Computed values

Task: estimate the hybrid DFT (HSE06) result for trigonal MgBeSiC2 [P3m1, No. 156].
Answer: computed smallest direct band-gap energy E_g,dir 4.04 eV

Q: What does DFT (r2SCAN) give for rhombohedral Li2Th2CAs2 [R-3m, No. 166]?
A: The shear modulus is 45.1 GPa and the Young's modulus is 113 GPa.

Q: What does DFT (r2SCAN) give for Sr2Cu8Ga9 [R-3m]?
A: The formation energy from the elements is -0.18 eV per atom.

Task: estimate the DFT (r2SCAN) result for monoclinic Sr7Ti2O11 [C2/m, No. 12].
Answer: net magnetization 0.00 Bohr magnetons per atom

Q: What does r²SCAN+rVV10 give for monoclinic NH4WCl4 [C2, No. 5]?
A: The net magnetization is 0.00 Bohr magnetons per atom.

Task: estimate the DFT (r2SCAN) result for cubic Ra2LuTaO6 [Fm-3m, No. 225].
Answer: computed smallest direct band-gap energy E_g,dir 4.03 eV

Q: What does r²SCAN+rVV10 give for hexagonal Sc3BeB4C [P-6, No. 174]?
A: The net magnetization is 0.00 Bohr magnetons per atom.

Q: What does DFT-PBE give for orthorhombic LaCrSe3 [Pnma, No. 62]?
A: The formation energy from the elements is -1.29 eV per atom.

Task: estimate the vdW-DF-cx result for monoclinic Sm(OH)S·H2O [Pm, No. 6] (remark: 4f moments left out).
Answer: net magnetization 0.00 Bohr magnetons per atom

Task: estimate the r²SCAN+U result for orthorhombic YTiF6 [Immm, No. 71].
Answer: crystal density 2.91 g/cm^3 and energy relative to competing phases 56 meV per atom

Q: What does r²SCAN+U give for Na3Li5Fe4O12 [C2]?
A: The crystal density is 3.82 g/cm^3 and the energy relative to competing phases is 35 meV per atom.

Task: estimate the DFT (r2SCAN) result for ThNi4Pt [Cmmm].
Answer: atomic volume 14.6 Å³/atom